First-principles data

At the r2SCAN+rVV10 level, the etch step (*N)2(*NH)SiCl + HF(g) → (*N)2(*NH)SiF + HCl(g) (HF replacing Cl) on β-Si3N4(0001) with 6.0 Cl and 6.0 NH per nm² (1.50 nm² cell) (remark: one edge is a state of the slab's back) shows a highest occupied orbital energy of the initial slab on the absolute vacuum scale of -6.42 eV, a slab LUMO energy vs. vacuum before the reaction step of -1.85 eV and a position of the slab's highest occupied electronic level after the step and loss of any gaseous product (vacuum level set to zero) of -6.41 eV.

At the PBEsol ΔSCF on HSE06 geometries level, the mean line of the regular Hf atoms inside the amorphous HfO2 in a stack of Ga-terminated GaAs(001)/HfO$_{2}$ heterostructure (remark: one small model of the interface) shows a Hf 4f binding-energy shift from gaseous HfF$_{4}$, with the solid referenced to the VBM of GaAs and the gas to the vacuum level of -8.93 eV.

According to r2SCAN on r2SCAN+rVV10 geometries, 2H-WS$_{2}$:P (P63/mmc, [P] = 7.7×10²⁰ cm⁻³, 2.08% of S sites) (bulk layered crystal, periodic array of neutral dopants, at the undoped r2SCAN+rVV10 lattice, no spin-orbit coupling) (remark: not checked against measurements) has a rigid-band Fermi energy measured downward from the valence band edge of the dopant-free host at matched hole density of 0.424 eV and a DOS(E$_{F}$) of the pristine host under equivalent rigid-band hole doping of 3.1e+21 per eV per cm³.

At the ωB97M-V//ωB97X-D3(BJ) level, Co(SiCl$_{3}$)(CO)$_{3}$ → Co(CO)$_{3}$ + SiCl$_{3}$ (gas phase) (remark: not checked against measurements; the double hybrid and the other functionals disagree) shows a bond dissociation energy D_0 of 2.22 eV.

According to DD-PBE0 on HSE06 geometries, a Co atom occupying a Zn lattice site (CoZn) in zinc oxide (charge +1, spin 2, about Cs symmetry, nucleus: O with 1 Co at 1.86 Å and 3 Zn at 2.02 to 2.06 Å, 1.86 Å from the atom with the most spin) has a ¹⁷O isotropic hyperfine coupling constant of -14.3 MHz, an A$_{dip}$(¹⁷O) (A∥ = A$_{iso}$ + 2A_dip) of -3.52 MHz, a ¹⁷O quadrupole coupling constant of -1.09 MHz and a ∫(ρ↑ − ρ↓) dV over the atom's Voronoi cell of 0.203 electrons.

At the r2SCAN+rVV10 with HSE06 band edges level, a Ta atom occupying a B lattice site (TaB) in h-boron nitride (P6$_{3}$/mmc) (in the growth that favours it most, with chemical potentials relative to the elements of -0.92 eV for Ta and -0.88 eV for B) (remark: not converged with the cell's size; an unsure finite-size correction; not checked against measurements) shows a formation energy at the VBM for charge state +2 of 1.10 eV and a formation energy at the VBM for charge state -3 of 22.38 eV.

At the PBEsol on rescaled r2SCAN geometries level, Cl diffusing interstitially in purple plague (Fm$\bar{3}$m) (remark: not checked against measurements; the barrier differs much at the rougher settings that chose the path; reaching this path from the most stable site may cost more) shows an E$_{m}$ (3D diffusion, without ZPE) of 0.22 eV and a 3D diffusion barrier with r2SCAN zero-point correction of 0.23 eV.

At the r2SCAN-D4//ωB97X-D3(BJ) level, the gas-phase dissociative electron attachment e⁻ + SeO2Cl → SeOCl + O⁻ (remark: not checked against measurements) shows a reaction threshold energy from thermochemistry at 0 K of 1.16 eV.